{"compound": "monoclinic HfO2(001) sandwiched between Ti3AlC(001) electrodes", "system": "Al atom (bonded to 1 F at 1.90 Å and 8 Ti at 2.65 to 3.16 Å; bonded to the added F; 4.1 Å into the electrode from the electrode's outer plane) at interstitial F (4.1 Å into the electrode from the electrode's outer plane) in a stack", "method": "r2SCAN ΔSCF", "remark": "atoms' shifts narrowly missed their lab check; one small model of the interface; the stack's own moments are left out", "Al 2p BE (vs. E_F, calibrated to one measured line) [eV]": 72.81}